Calculated properties

tetragonal Pb4SnSe5 in No. 139, (100) face, slab thickness = 8.5 Å / DFT-LDA / valence band maximum below the vacuum level 4.7 eV
HfZrTiSnS8, nanosheet / DFT (PBEsol) / valence band maximum below the vacuum level 6.3 eV
rhombohedral LiBiO3 in No. 167, (11-20) face, slab thickness = 8.1 Å / DFT-LDA / valence band maximum below the vacuum level 7.5 eV
rhombohedral GeSb2Se2Te2 in No. 160, nanosheet, 1-layer / TPSS (remark: doubtful) / valence band maximum below the vacuum level 4.9 eV